{"formula": "quartz (SiO₂)", "sg": "P3₂21", "case": "fluorine replacing oxygen neighboring a vacant silicon site (F(O)–Vac(Si)), charge -2, spin 1/2, about C1 symmetry, nucleus: O with 2 Si at 1.61 to 1.81 Å, part of the defect, 3.88 Å from the atom with the most spin", "xc": "DD-PBE0 on HSE06 geometries", "remark": "HSE06, which gave the structure, may spread the hole too far", "a_iso(¹⁷O) [MHz]": 0.07, "uniaxial hyperfine constant b of the oxygen-17 nucleus (A∥ = a + 2b) [MHz]": -0.15, "electric quadrupole interaction constant eQV_zz/h of O-17 [MHz]": -4.21, "N↑ − N↓ in the atom's Voronoi cell [electrons]": 0.000}
{"formula": "m-HfO₂", "case": "molybdenum at an interstitial site (Moᵢ), charge +2, spin 1, about Ci symmetry, nucleus: O with 1 Mo at 2.05 Å and 3 Hf at 2.16 to 2.20 Å, 2.05 Å from the atom with the most spin, mean of 2 alike", "xc": "r2SCAN on HSE06 geometries", "remark": "the ground state is unsure; in a test radical the isotropic part was over 25% off the all-electron value", "a_iso(¹⁷O) [MHz]": -5.54, "uniaxial hyperfine constant b of the oxygen-17 nucleus (A∥ = a + 2b) [MHz]": 3.29}